At the HSE06 with spin–orbit coupling level, electrons in YF3 in P6_3/m, no. 176 shows a Seebeck coefficient at 300 K (doping 1e+18 per cm³) of -571 μV/K, a Seebeck coefficient at 300 K (doping 1e+19 per cm³) of -374 μV/K, a Seebeck coefficient at 300 K (doping 1e+20 per cm³) of -187 μV/K and a Seebeck coefficient at 300 K (doping 1e+21 per cm³) of -59 μV/K. At the r²SCAN with spin–orbit coupling level, holes in SrSiP2 in I-42d shows a highest power factor over relaxation time (with a coefficient of at least 100 microvolt per K, 900 K) of 14 ×10¹⁰ W/(m K² s). According to r²SCAN with spin–orbit coupling, holes in Cu2GeSe3 in Cc, no. 9 (remark: The undoped crystal's own electrons and holes change the coefficient by 10 μV/K or more up to 10¹⁹ per cm³ at 300 K, up to 10²⁰ at 600 K and up to 10²⁰ at 900 K, and the second set's often at heavier doping and lower temperature too. Those values, of which some even have their sign reversed, hang on the gap, and on giving electrons and holes the same relaxation time. r2SCAN usually makes a gap too narrow. HSE06 gives these bands a gap of 0.42 eV) has a Seebeck coefficient at 900 K (doping 1e+18 per cm³) of -24 μV/K, a Seebeck coefficient at 900 K (doping 1e+19 per cm³) of -10 μV/K, a Seebeck coefficient at 900 K (doping 1e+20 per cm³) of 110 μV/K and a Seebeck coefficient at 900 K (doping 1e+21 per cm³) of 131 μV/K. According to r2SCAN, Na2DyMoO4(PO4) in Ibca, no. 73 has a highest phonon frequency of 1153 cm-1. According to HSE06 with spin–orbit coupling, electrons in ZrSnO4 in I4_1/a, no. 88 has a highest power factor over relaxation time (300 K) of 4.2 ×10¹⁰ W/(m K² s), a highest power factor over relaxation time (600 K) of 13 ×10¹⁰ W/(m K² s) and a highest power factor over relaxation time (900 K) of 24 ×10¹⁰ W/(m K² s). According to r²SCAN with spin–orbit coupling, electrons in Sr2Zn2Sb2O in P6_3/mmc, no. 194 (remark: The undoped crystal's own electrons and holes change the coefficient by 10 μV/K or more up to 10¹⁸ per cm³ at 900 K, and the second set's often at heavier doping and lower temperature too. Those values hang on the gap, and on giving electrons and holes the same relaxation time. r2SCAN usually makes a gap too narrow. HSE06 gives these bands a gap of 0.94 eV) has a Seebeck coefficient at 900 K (doping 1e+18 per cm³) of -419 μV/K, a Seebeck coefficient at 900 K (doping 1e+19 per cm³) of -422 μV/K, a Seebeck coefficient at 900 K (doping 1e+20 per cm³) of -233 μV/K and a Seebeck coefficient at 900 K (doping 1e+21 per cm³) of -79 μV/K. According to r2SCAN, K3BiO4 in P-1, no. 2 has a calculated least direct gap of 1.87 eV and a calculated band gap with spin-orbit coupling of 1.87 eV. According to r2SCAN, Co3GeSi2 in P6/mmm, no. 191 has a percent change of axes for 1 percent of volume (a) of 0.33 and a percent change of axes for 1 percent of volume (c) of 0.33. According to r2SCAN, 6H-perovskite Ba3ZnSb2O9 has a specific heat at 300 K of 0.362 J/(g K). According to HSE06 with spin–orbit coupling, electrons in RuSi4P4 in P1 has a highest power factor over relaxation time (300 K) of 11 ×10¹⁰ W/(m K² s), a highest power factor over relaxation time (600 K) of 35 ×10¹⁰ W/(m K² s) and a highest power factor over relaxation time (900 K) of 64 ×10¹⁰ W/(m K² s). According to r²SCAN+rVV10, AuS in C2/m, no. 12 has a rms displacement at 298 K (Au, a) of 0.117 Å, a rms displacement at 298 K (Au, b) of 0.105 Å, a rms displacement at 298 K (Au, c) of 0.124 Å, a rms displacement at 298 K (S, a) of 0.105 Å, a rms displacement at 298 K (S, b) of 0.092 Å and a rms displacement at 298 K (S, c) of 0.134 Å. According to r²SCAN+U, CaVSiO5 in C2/c (remark: has imaginary modes; without LO-TO splitting) has a highest zone-center phonon frequency of 982 cm⁻¹. At the r2SCAN level, rock-salt YP in Fm-3m shows a highest phonon frequency of 335 cm-1, a mean phonon frequency of 205 cm-1, a Debye temperature of the mean phonon frequency of 393 K, a widest phonon gap of 13 cm-1, a zero point energy of 38.1 meV/atom and an isochoric specific heat at 298 K of 0.381 J/(g K). At the r²SCAN+rVV10 level, CsICl2 in R-3m (at 300 K) shows a median free path (heat carriers) of 5.8 nm, a median speed (heat carriers) of 1.4 km/s and a median lifetime (heat carriers) of 3.2 ps. At the HSE06 with spin–orbit coupling level, electrons in Bi3AsS6 in Cmc2_1, no. 36 shows a highest power factor over relaxation time (300 K) of 14 ×10¹⁰ W/(m K² s), a highest power factor over relaxation time (600 K) of 18 ×10¹⁰ W/(m K² s) and a highest power factor over relaxation time (900 K) of 20 ×10¹⁰ W/(m K² s). According to HSE06 with spin–orbit coupling, holes in Cd3ZnS4 in P-43m, no. 215 has a Seebeck coefficient at 600 K (doping 1e+18 per cm³) of 696 μV/K, a Seebeck coefficient at 600 K (doping 1e+19 per cm³) of 498 μV/K, a Seebeck coefficient at 600 K (doping 1e+20 per cm³) of 303 μV/K and a Seebeck coefficient at 600 K (doping 1e+21 per cm³) of 130 μV/K.